Simulation summary

the reaction Ru(tmm)* + O* → Ru* + CH2C(CH2)CH2O* on Ru(0001), tmm: trimethylenemethane by harmonic transition-state theory on rev-vdW-DF2 (remark: this method missed its lab check on barriers; the saddle is only one stage's, and another may be higher; a much lower path may exist; DFT didn't follow the whole path) → common logarithm of the rate constant of the forward reaction in s⁻¹ per site, at 200 °C and unit coverages -9.3, common logarithm of the rate constant of the forward reaction in s⁻¹ per site, at 300 °C and unit coverages -5.4, common logarithm of the rate constant of the forward reaction in s⁻¹ per site, at 400 °C and unit coverages -2.6, log10 of the reverse rate constant in s⁻¹ at 300 °C, per site at unit coverages 3.0